{"formula": "TaY3S7", "sg": "Cmcm, No. 63", "xc": "HSE06", "remark": "doubtful: it includes the strain energy of another functional's geometry", "heat of formation [eV/atom]": -1.8}
{"formula": "ZrSnNa2Se4", "sg": "P2/m, No. 10", "xc": "r2SCAN", "heat of formation [eV/atom]": -1.2}
{"formula": "HfZrGeS6", "sg": "P3m1, No. 156", "xc": "TPSS", "remark": "doubtful: it includes the strain energy of another functional's geometry", "heat of formation [eV/atom]": -1.1}
{"formula": "ordered Mg0.4Zn0.6S", "sg": "R3m, No. 160", "xc": "PET-MAD-S 1.6 (machine-learned potential)", "heat of formation [eV/atom]": -1.3}
{"formula": "SrRaSTe", "sg": "R3m, No. 160", "xc": "rSCAN", "heat of formation [eV/atom]": -2.1}
{"formula": "MoHfSi2C4", "sg": "P3m1, No. 156", "xc": "HSE06", "heat of formation [eV/atom]": 0.1}
{"formula": "GaAl3N2As2", "sg": "Amm2, No. 38", "xc": "vdW-DF-cx", "remark": "doubtful: it includes the strain energy of another functional's geometry", "heat of formation [eV/atom]": -0.5}
{"formula": "Zn5HgO6", "sg": "C2/m", "xc": "PBEsol", "heat of formation [eV/atom]": -1.1}
{"formula": "HgZn4S4Te", "sg": "R3m", "xc": "r2SCAN", "heat of formation [eV/atom]": -0.7}
{"formula": "Zn2Hg2Se3Te", "sg": "P-4m2, No. 115", "xc": "PET-OMat-S (machine-learned potential)", "heat of formation [eV/atom]": -0.4}
{"formula": "KAuSe2", "sg": "P4/mbm", "xc": "SCAN", "heat of formation [eV/atom]": -0.7}
{"formula": "RuZn3", "sg": "P63/mmc, No. 194", "xc": "MACE-MPA-0 (machine-learned potential)", "heat of formation [eV/atom]": -0.1}
{"formula": "HgBeS2", "sg": "I-42d, No. 122", "xc": "TPSS", "heat of formation [eV/atom]": -0.6}
{"formula": "InCd2Pt", "sg": "P4/mmm, No. 123", "xc": "r2SCAN", "heat of formation [eV/atom]": -0.2}
{"formula": "SrCu4As2", "sg": "R-3m", "xc": "PET-OMat-S (machine-learned potential)", "heat of formation [eV/atom]": -0.3}
{"formula": "Ag2In2SeS3", "sg": "Pm", "xc": "LDA", "remark": "doubtful: it includes the strain energy of another functional's geometry", "heat of formation [eV/atom]": -0.4}
{"formula": "Sb2S2Se", "sg": "R-3m", "xc": "vdW-DF-cx", "heat of formation [eV/atom]": -0.3}
{"formula": "CdZnGe2P4", "sg": "I-4", "xc": "PBEsol", "heat of formation [eV/atom]": -0.1}
{"formula": "MgCdHgS3", "sg": "P3m1", "xc": "PBEsol", "heat of formation [eV/atom]": -0.7}
{"formula": "CuPd2In", "sg": "Fm-3m, No. 225", "xc": "HSE06", "heat of formation [eV/atom]": -0.6}
{"formula": "CdNa2S2", "sg": "P3m1, No. 156", "xc": "PBEsol", "heat of formation [eV/atom]": -0.9}
{"formula": "Ir7Fe", "sg": "Fm-3m, No. 225", "xc": "AM05", "remark": "not the ground state", "heat of formation [eV/atom]": 0.0}
{"formula": "Cu3ZnO4", "sg": "P-43m", "xc": "MS-B86bl", "heat of formation [eV/atom]": -0.5}
{"formula": "Ag2Ba2Se3", "sg": "C2/m, No. 12", "xc": "HSE06", "heat of formation [eV/atom]": -1.4}
{"formula": "monoclinic BiBa2SbO6", "xc": "SevenNet-l3i5 (machine-learned potential)", "heat of formation [eV/atom]": -2.0}
{"formula": "CuAuRb2Te2", "sg": "C2/m, No. 12", "xc": "rev-vdW-DF2", "heat of formation [eV/atom]": -0.6}
{"formula": "In2Pt2AgLa", "sg": "Cccm, No. 66", "xc": "PET-OMAD-S (machine-learned potential)", "heat of formation [eV/atom]": -0.5}
{"formula": "Ga2ZnIr3", "sg": "P4/mmm, No. 123", "xc": "r²SCAN+SOC", "remark": "doubtful: it includes the strain energy of another functional's geometry", "heat of formation [eV/atom]": -0.4}
{"formula": "Zn4Au2Rh", "sg": "I4/mmm, No. 139", "xc": "PBEsol", "heat of formation [eV/atom]": -0.3}
{"formula": "MgCdS2", "sg": "P4/mmm", "xc": "r2SCAN", "heat of formation [eV/atom]": -1.2}
{"formula": "BiFr4AsP4", "sg": "Fmm2, No. 42", "xc": "r2SCAN", "heat of formation [eV/atom]": -0.5}
{"formula": "TiWCN", "sg": "Amm2", "xc": "PBEsol", "heat of formation [eV/atom]": -0.8}